{"formula": "Sm-doped m-HfO2 (P21/c), 6.25 cat% Sm, with 1.56% compensating O vacancies", "case": "zero pressure, one Hf30Sm2O63 SQS", "xc": "r2SCAN+rVV10", "calculated density [g/cm^3]": 9.895, "effective polar phonon frequency [cm⁻¹]": 339}
{"formula": "gaseous AlCl2(OCH2CF3)", "case": "name: dichloro(2,2,2-trifluoroethoxo)aluminium", "xc": "ωB97M-V without VV10//ωB97X-D3(BJ)", "dipole moment [D]": 3.28}